First-principles data

Crystal; Symmetry; Case; Theory; Result
AgTe4; C2; temperature: 600, bands: hse06, carriers: electrons, doping: 19; AMSET without the carriers' screening of phonons (r2SCAN's bands fitted to HSE06's, with spin-orbit coupling); "intrinsic electron–polar-phonon scattering rate at 600 K 45.6 per ps; AMSET thermopower at n = 10¹⁹ cm⁻³ and T = 600 K -371 μV K⁻¹"
InPaO3; Pm-3m; -; r2SCANh; "calculated smallest direct band-gap energy Eg,dir 3.29 eV; calculated SOC-corrected band gap 2.93 eV; ρ_calc 7.86 g/cc; formation energy with respect to competing phases 176 meV atom⁻¹"
Sc7Ti4N12; P-1; -; DFT-r2SCAN; "ρ_calc 4.40 g/cc; formation energy with respect to competing phases 23 meV atom⁻¹; cohesive energy per atom 6.54 eV atom⁻¹; density of states at the Fermi energy 0.13 per eV per atom"
CuCdGaS3; Cm; -; DFT-HSE06; "calculated smallest direct band-gap energy Eg,dir 1.41 eV; ρ_calc 4.51 g/cc; formation energy with respect to competing phases 29 meV atom⁻¹"
Y4CN; Imma; -; DFT-r2SCAN; atomic volume 21.9 Å3/atom
Os7RhSi8; R3; -; r2SCAN, quasi-harmonic to first order; "r2SCAN-calculated average linear thermal expansivity at room temperature 4.1 10⁻⁶/K; average linear thermal expansion coefficient from 300 to 1000 K calculated with r2SCAN 4.4 10⁻⁶/K; thermodynamic Gruneisen parameter γth at room temperature from the r2SCAN meta-GGA 0.92; r2SCAN thermal pressure coefficient at room temperature 2.51 MPa/K"
Cu3Ta2O8; P-1; temperature: 300; Boltzmann equation in PET-OMat, on a structure that the potential relaxed and DFT didn't; "average phonon broadening relative to mode frequency at room temperature from the BTE with a machine-learning force field 2.58 %; κC/(κP + κC) at room temperature (phonon BTE, ML potential) 6.42 %; four-phonon scattering rate normalized to the total rate for heat-carrying phonons at room temperature (BTE with MLP force constants) 7.4 %; cutoff MFP giving half of the total lattice thermal conductivity at room temperature by the BTE with a machine-learned force field 34.9 nm"
rutile ruthenia; -; -; DFT-r2SCAN; "maximum atomic magnetic moment μ_max 0.75 μB; net magnetization 0.00 T; abs((N_↑ − N_↓)/(N_↑ + N_↓)) at EF 0.00 %; ferromagnetic stabilization energy relative to the lowest competing magnetic order -30 meV per magnetic atom"